crystal; system; functional; remark; result
bare Ru(0001) slab; bis(tert-butylimido)bis(dimethylamido)molybdenum adsorbed, cell footprint 1.57 nm²; transition-state theory on rev-vdW-DF2//r2SCAN+rVV10; this method missed its lab check on desorption; "Arrhenius parameter Ea of molecular desorption at 250 °C 3.40 eV; log10 of the molecular desorption rate constant in s⁻¹ at 150 °C -16.6; log10 of the molecular desorption rate constant in s⁻¹ at 250 °C -8.8; log10 of the molecular desorption rate constant in s⁻¹ at 350 °C -3.6; log10 of the molecular desorption rate constant in s⁻¹ at 450 °C 0.1"
stack of α-In2Se3-type In2S3 (fourfold side down), α-In2Se3-type In2S3 (fourfold side up) and α-In2Se3-type In2S3 (fourfold side up) (bottom to top) in AbBcA BaCcB CbAaC stacking; anion positions in capital letters, lowest atomic plane first; HSE06-D3(BJ) on r2SCAN+rVV10 geometries; not checked against measurements; "electrostatic potential jump from the vacuum below to the vacuum above 1693.8 mV; OOP 2D polarization (positive when pointing up) 14.997 pC/m"
β-trisilicon tetranitride; As atom occupying a Si lattice site (As_Si), in the q = +1 charge state; r2SCAN; -; "mean Bader charge on 4 N atoms at 1.8 Å from the defect centre -1.96 e; mean Bader charge on 2 Si atoms at 2.9 Å from the defect centre 3.09 e; mean Bader charge on 2 Si atoms at 3.0 Å from the defect centre 3.09 e; Q_N (Bader, single atom at r = 3.1 Å from the defect centre) -2.31 e; mean Bader charge on 4 Si atoms at 3.1 Å from the defect centre 3.09 e; Q_N (Bader, single atom at r = 3.3 Å from the defect centre) -2.31 e"
α-cristobalite SiO2(101) at a single-silanol coverage of 4.9 groups/nm²; etch step (*O)3SiF + H2O(g) + H2O(g) → (*O)2SiF(OH) + *OH + H2O(g) (H2O breaking the Si-O back bond, with a second H2O as the proton's relay), computational cell spanning 1.63 nm² in the surface plane; transition-state theory on r2SCAN+rVV10; "this method missed its lab check on barriers; the products lie above the transition state"; "log10 of the rate constant in s⁻¹ for reaction from the adsorbed state at 25 °C -10.7; log10 of the rate constant in s⁻¹ for reaction from the adsorbed state at 250 °C -1.5; log10 of the rate constant in s⁻¹ for reaction from the adsorbed state at 600 °C 3.3"
clean C54-TiSi2(001); "reaction MoCp2H2 → C10H11Mo* + H* (by C-H scission, with further changes of bonds; MoCp2H2 = bis(cyclopentadienyl)dihydridomolybdenum), 1.57 nm² supercell, gas pressure 10 Pa"; transition-state theory on optB88-vdW//r2SCAN+rVV10; "r2SCAN+rVV10 missed its lab check on sticking probabilities; a higher saddle may lie on the way; assumes that the H is carried off; other bonds change too; the adsorbed molecule has a nearly broken bond; the slab has a lower form; with estimated vibrations"; "log10(r_net / s⁻¹) per site at 150 °C, competing reactions neglected 4.2; log10(r_net / s⁻¹) per site at 250 °C, competing reactions neglected 4.2; log10(r_net / s⁻¹) per site at 350 °C, competing reactions neglected 4.1; log10(r_net / s⁻¹) per site at 450 °C, competing reactions neglected 4.1"
θ-CuAl2 (101)[010] symmetric tilt grain boundary with Mg replacing Cu; areal solute density 1.08 atoms/nm²; r2SCAN + Landauer transport; "this method missed its lab check on pure metals' clean boundaries; a lower structure of the clean boundary exists; may not be converged"; "excess specific resistance relative to the clean boundary 0.049 fΩ m²; RA 0.718 fΩ m²; mean electron reflectivity 41.2 %; conductance per area from the Landauer formula 0.5740 ×10¹⁵ S/m²"
the aqueous cleavage of the Si-H bond of Si(GeH3)2(OH)-H (a cluster model of SiGe) by F⁻; 3 further explicit waters, etchant at 1 mol/L, associative path; ωB97M-V/C-PCM//B3LYP-D4; "this method missed its lab check; in ωB97M-V/SMD it lies below a neighboring minimum, so is no barrier from that side"; G(TS3, 2 H transfers) − ΣG(isolated reactants) at 25 °C 76.5 kJ/mol
an O vacancy holding one H in amorphous Ga-Zn oxide (Ga:Zn = 5:1); -; HSE06; "a learned potential made the glass; not checked against measurements; the RPA puts such levels lower in energy"; "σ[ε(+1/-1)], site-to-site 0.27 eV; site-to-site variation (standard deviation) of the +1/-1 level, after any energetically favourable hop at each charge 0.22 eV"
V_O near the a-HfO2/a-SiO2 interface; 0.8 Å into the amorphous SiO2 from interface 1, total charge 0, reaction: the O vacancy + H2 → 2 H on its cations; HISS; "one path at one site in one model; the bonds that change differ from those named; may include a change elsewhere in the stack; not checked against measurements"; "forward barrier height 2.86 eV; ETS − EFS 1.99 eV; reaction energy, ΔE 0.87 eV"
low-density amorphous InGaZnO4 (5.53 g/cm³); "O atom (bonded to 1 In and 2 Ga; 2.72 Å from the defect) at interstitial H (charge +1; as a hydroxyl; nearest metals In at 2.7 Å, In at 2.7 Å, Ga at 2.9 Å, In at 3.6 Å and Ga at 4.0 Å)"; HSE06 on r2SCAN geometries; "such values missed their lab check; a learned potential made the glass"; electric quadrupole coupling constant C_Q of the O-17 nucleus -5.20 MHz
amorphous ternary oxide containing indium and zinc in a mole ratio of 1 to 5; "O atom (bonded to 4 Zn; 3.61 Å from the defect) at an O vacancy holding one H (charge +1; as H on metal; the missing O was bonded to 1 In and 4 Zn; nearest metals Zn at 1.8 Å, Zn at 2.2 Å, In at 2.2 Å, Zn at 2.6 Å and Zn at 2.7 Å)"; HSE06 on r2SCAN geometries; "such values missed their lab check; a learned potential made the glass"; electric quadrupole coupling constant C_Q of the O-17 nucleus 3.31 MHz
gaseous NH2CHCH2NH2; -; ωB97M-V//ωB97X-D3(BJ); not checked against measurements; adiabatic IE 5.37 eV
amorphous ternary oxide containing indium and gallium in a mole ratio of 3 to 1; "O atom (bonded to 2 In and 1 Ga; 3.00 Å from the defect) at an O vacancy holding one H (charge -1; as H on metal; the missing O was bonded to 1 In and 2 Ga; nearest metals Ga at 1.8 Å, In at 2.0 Å, Ga at 2.7 Å, Ga at 3.0 Å and Ga at 3.5 Å)"; r2SCAN; "such values missed their lab check; a learned potential made the glass; it may ionize in a larger cell; metals trap two of the electrons, and in HSE06 such forms are almost never as stable as charge +1; the sign means little, as η is near 1"; "electric quadrupole coupling constant C_Q of the O-17 nucleus 3.08 MHz; electric-field-gradient (EFG) asymmetry η 0.91"
interstitial O in amorphous In-Ga-Zn oxide (In:Ga:Zn = 4:1:1); at a site where it rests at charge 0 as a peroxide ion, with O bonded to In at 2.12 Å, In at 2.29 Å, and O bonded to Ga at 2.07 Å, In at 2.17 Å, In at 2.49 Å; HSE06 (relaxed in HSE06); "a learned potential made the glass; not checked against measurements, and a related check on crystals missed; the RPA puts such levels lower in energy; one site in one model; includes a lasting rearrangement of the glass"; transition level (0/2-) below Ec 0.85 eV
amorphous HfO2 with 6.7 OH per nm²; methanesulfonic acid adsorbed, 1.19 nm² cell; r2SCAN+rVV10; one patch of a glass that a learned potential made; "shortest distance from the molecule's H to the surface's O 1.44 Å; shortest distance from the molecule's O to the surface's H 2.26 Å; maximum O-H bond strain in the molecule on adsorption 9 %; net Bader charge on the adsorbed molecule -0.08 e"
zincblende Ge0.5Si0.5; Sn atom occupying a Ge lattice site (Sn_Ge), ordered structure, neutral charge state; PBEsol (partly with r2SCAN force constants) + T-matrix and Boltzmann transport; "the same calculation in r2SCAN missed its lab check; the real, disordered material conducts heat much less well"; "300 K lattice thermal conductivity at a defect density of 1E17 cm-3 109 W/m·K; κph (T = 300 K, n_def = 1 × 10¹⁸ cm⁻³) 107 W/m·K; lattice heat conductivity for 1 × 10¹⁹ defects per cubic centimeter at 300 K 97.5 W/m·K; 300 K lattice thermal conductivity at a defect density of 1E20 cm-3 64.5 W/m·K; κ_lat(300 K) at a defect concentration of 1×10²¹ cm⁻³ 29.6 W/m·K"
gas-phase ion-pair formation e⁻ + PdCl2(PMe3) → PdCl2⁻ + PMe3⁺ + e⁻; -; r2SCAN-D4//ωB97X-D3(BJ); not checked against measurements; Eth (thermochemical, 0 K) 6.94 eV
wurtzite AlN with Ca on 4.17% of the cation sites and Zr on 4.17% of the cation sites; stress-free, one quasi-random Al44Ca2Zr2N48 cell, single domain; LDA; the same calculation in r2SCAN+rVV10 missed its lab check; "piezoelectric strain constant d33 8.8 pm/V; piezoelectric strain constant d31 -3.5 pm/V; piezoelectric strain constant d15 -3.6 pm/V; clamped-film piezoelectric coefficient d33,f along c 6.04 pm/V"
amorphous Ga-Zn oxide (Ga:Zn = 1:5); "H atom (neighbours Zn at 1.71 Å (which has 3 O), Zn at 1.72 Å (3 O); nearest O at 2.60 and 2.62 Å) at an O vacancy holding one H (charge 0; as H on metal; the missing O was bonded to 1 Ga and 3 Zn; nearest metals Ga at 1.7 Å, Zn at 2.0 Å, Zn at 2.0 Å, Zn at 2.2 Å and Zn at 3.1 Å)"; HSE06 on r2SCAN geometries; "not checked against measurements; a learned potential made the glass; this form is never the stable one in HSE06"; "¹H isotropic hyperfine parameter a 76.2 MHz; ¹H HFCC (smallest-magnitude principal component) 72.5 MHz; second-strongest principal hyperfine coupling to the hydrogen-1 nucleus 72.7 MHz; principal hyperfine parameter Aii of ¹H (largest in magnitude) 83.4 MHz"
O vacancy close to the o-Hf0.5Zr0.5O2(100)/a-SiO2 heterointerface; 2.1 Å into the amorphous SiO2 from interface 2, at a site bonded to 2 Si, Fermi level at the VBM of orthorhombic Hf0.5Zr0.5O2, against O2 molecules; HSE06; "one site in one model; not converged with the cell's size; not checked against measurements"; ΔHf (q = +2) 2.24 eV
gas-phase dissociation n-C4F9 → 1-C4F8 + F; parent molecule: nonafluorobutyl radical; PBE0-D3(BJ)//ωB97X-D3(BJ); not checked against measurements; bond dissociation energy (BDE) at 0 K 2.47 eV
gaseous TaO2(OH); name: hydroxodioxotantalum; ωB97X-D3(BJ); -; "Hirshfeld charge of the tantalum atom 1.03 e; Hirshfeld charge of each terminal oxygen attached directly to the central tantalum -0.44 e; Hirshfeld partial charge of the OH fragment -0.16 e"
bare Si(001)-(2×1) surface, biaxial strain +3.0%; reaction Si2H6(g) → Si2H5* + H* (dissociative adsorption) at the two atoms of one dimer (bare Si and bare Si), cell cross-section 2.51 nm² parallel to the surface; r2SCAN+rVV10; -; "transition-state interatomic distance of the Si–Si bond made in the reaction 2.88 Å; transition-state interatomic distance of the H–Si bond made in the reaction 1.61 Å; d(Si–H) at the TS (bond cleaved) 1.70 Å; lower bound on the imaginary frequency of the transition state 110 cm⁻¹"
gas-phase reaction TeCl(NCO) → TeCl + NCO; -; CCSD(T)//PBE0-D3(BJ); "not checked against measurements; spin-orbit coupling is treated only roughly"; bond dissociation enthalpy at 298 K 240.0 kJ/mol
clean Si0.5Ge0.5(001)-(2×1) surface, pseudomorphically strained to Si (−2.0% strain); reaction As (adatom) + Si (top layer) → As (top layer) + Si (adatom) (an adatom's exchange into the top layer), cell cross-section 2.36 nm² parallel to the surface; transition-state theory on r2SCAN+rVV10; "not checked against measurements; one random arrangement of the alloy"; "log10(k/s⁻¹) at 400 °C 5.0; log10(k/s⁻¹) at 600 °C 6.9; log10(k/s⁻¹) at 800 °C 8.0; log10(k/s⁻¹) at 1000 °C 8.8"
amorphous oxide with a metal composition of In:Ga:Zn = 1:3:6; Zn atom (bonded to 4 O at 1.92 to 2.01 Å), sample 4, generated by quenching, no defect introduced; r2SCAN; "such values missed their lab check; a learned potential made the glass"; "⁶⁷Zn NMR quadrupolar coupling parameter C_Q -16.3 MHz; electric-field-gradient (EFG) asymmetry η 0.52"
amorphous Al2O3 with 7.2 OH groups/nm²; Si atom (bonded to 3 Cl and Si, and to O of the surface) of intact adsorbed Si2Cl6, adsorbate coverage of 0.90 per nm²; r2SCAN ΔSCF on r2SCAN+rVV10 geometries; "its lab check passed, but had no case like this; one small patch, and a learned potential made the glass; the surface is metastable, as it has a lower form; a bond of the surface opens"; EB(Si 2p3/2) (adsorbate-free surface E_vac = 0, calibrated to one experimental line) 107.91 eV
the Σ5 (310)[001] symmetric tilt grain boundary in rock-salt HfN; -; PBEsol; "not checked against measurements; a lower structure may exist"; GB energy 2.006 J m-2
aqueous [Cu(C6H4O2)2]²⁻; "square planar, doublet, ligand bound by 4 phenolic O; ligand, in any protonation state: catecholate"; ωB97M-V/SMD//B3LYP-D4 with no outer waters; -; "IAO net charge q(Cu) 1.36 e; mean intrinsic atomic orbital charge per catecholate ligand -1.68 e; spin density condensed to the copper atom 0.70"
ceria (CeO2); cerium-site germanium; HSE06; this charge state isn't settled; "minimum Ge–O interatomic distance in charge state 0 1.81 Å; Δr(Ge) from the lattice site, q = 0 0.00 Å; minimum Ge–O interatomic distance in charge state -2 2.14 Å; Δr(Ge) from the lattice site, q = -2 0.42 Å"
Sc dopant on the Ti sublattice at the (100)-plane 180° domain wall in tetragonal PbTiO3; epitaxially strained to SrTiO3 (a and b fixed), charge state q = -1, defect at fractional coordinates (0.5, 0.5, 0.5) of the non-polar parent cell, one defect per 65 Å² of wall; r2SCAN+rVV10; -; "shortest bond length of Sc at its most favorable position at the domain wall 2.02 Å; Bader charge of Sc at its most stable site at the domain wall 2.09 e; minimum bond length at Sc in the domain where the defect is lowest in energy 1.98 Å; Bader partial charge of the scandium atom in its preferred domain 2.08 e"
gas-phase dissociative electron attachment e⁻ + C2HF3 → CHF=CF + F⁻; parent molecule: trifluoroethylene; CCSD(T)//ωB97X-D3(BJ); not checked against measurements; Eth (thermochemical, 0 K) 2.11 eV